DFT results

crystal	space group	case	method	result
NbB4	P63/mmc	-	HISS+SOC	average DOS within approximately ±0.2 eV of the Fermi level 0.182 states/eV per atom
orthorhombic NbRu	#65	-	hybrid DFT (HSE06)	average DOS within approximately ±0.2 eV of the Fermi level 0.741 states/eV per atom; mean Fermi velocity ⟨vF⟩ 5.193 10⁵ m/s
tetragonal VO	#129	+0.75% [100]/[001] shear strain	r²SCAN-L	average DOS within approximately ±0.2 eV of the Fermi level 0.714 states/eV per atom; mean Fermi velocity ⟨vF⟩ 3.552 10⁵ m/s; strain energy per atom -0.065 meV atom⁻¹; stress in shear -0.090 GPa
tetragonal YZrIn	#107	-	DFT-PBEsol	average DOS within approximately ±0.2 eV of the Fermi level 0.815 states/eV per atom; mean Fermi velocity ⟨vF⟩ 3.389 10⁵ m/s; shear modulus (VRH average) 35.47 GPa; polycrystalline Young's modulus (Hill) 91.99 GPa; elastic modulus C11 118.7 GPa; elastic modulus C12 31.70 GPa
hexagonal Ni3AuSn2	#191	in the Ni3InSn2 lattice	hybrid DFT (HSE06)	average DOS within approximately ±0.2 eV of the Fermi level 0.375 states/eV per atom; spin polarization near the Fermi level -0.65 %; maximum local spin moment 0.086 μ_B
MoSTe	C2/m	on the lattice of HfSTe	hybrid DFT (HSE06)	average DOS within approximately ±0.2 eV of the Fermi level 0.416 states/eV per atom; spin polarization near the Fermi level 88.19 %; maximum local spin moment 2.075 μ_B
tetragonal MoW3	#123	-	DFT-PBEsol	average DOS within approximately ±0.2 eV of the Fermi level 0.489 states/eV per atom; mean Fermi velocity ⟨vF⟩ 5.648 10⁵ m/s; intraband plasma frequency ωp (isotropic average) 7.396 eV; in-plane Drude plasma frequency 7.435 eV; Drude ħω_p (c-axis component) 7.317 eV; orientation-averaged ρλ product 8.276 10⁻¹⁶ Ω m²
SnGe2	Pnnm	-	DFT-PBEsol	average DOS within approximately ±0.2 eV of the Fermi level 0.494 states/eV per atom
hexagonal Ca5Pd	#189	-	hybrid DFT (HSE06)	average DOS within approximately ±0.2 eV of the Fermi level 0.609 states/eV per atom
orthorhombic TaWV4	#65	-	hybrid DFT (HSE06)	average DOS within approximately ±0.2 eV of the Fermi level 1.034 states/eV per atom
CaYPt2	P4/mmm	-	DFT-PBEsol	average DOS within approximately ±0.2 eV of the Fermi level 0.420 states/eV per atom; mean Fermi velocity ⟨vF⟩ 7.045 10⁵ m/s
monoclinic Mo3Cu	#10	-	r²SCAN+SOC	average DOS within approximately ±0.2 eV of the Fermi level 0.710 states/eV per atom; mean Fermi velocity ⟨vF⟩ 4.088 10⁵ m/s
rhombohedral BaZn2Sn	#166	-	r²SCAN+SOC	average DOS within approximately ±0.2 eV of the Fermi level 0.635 states/eV per atom; mean Fermi velocity ⟨vF⟩ 4.858 10⁵ m/s
NbRuO4	Cmmm	-	DFT-PBEsol	average DOS within approximately ±0.2 eV of the Fermi level 0.698 states/eV per atom; shear modulus (VRH average) 79.01 GPa; polycrystalline Young's modulus (Hill) 215.0 GPa; Poisson's ratio (Voigt–Reuss–Hill average) 0.361; polycrystalline longitudinal sound velocity 7.489 km/s; transverse elastic wave velocity in the polycrystal 3.494 km/s
hexagonal Ti6Ge2Si	#189	-	hybrid DFT (HSE06)	average DOS within approximately ±0.2 eV of the Fermi level 0.368 states/eV per atom
tetragonal Mg3PtAu2	#123	-	DFT-PBEsol	average DOS within approximately ±0.2 eV of the Fermi level 0.294 states/eV per atom; intraband plasma frequency ωp (isotropic average) 7.497 eV; in-plane Drude plasma frequency 7.773 eV; Drude ħω_p (c-axis component) 6.913 eV; orientation-averaged ρλ product 9.887 10⁻¹⁶ Ω m²; ρλ perpendicular to the c-axis 9.019 10⁻¹⁶ Ω m²